First-principles data

With DFT (PBEsol), we obtain for TiCr₃S₆ (#146) a magnetic moment of 0.20 μB/atom.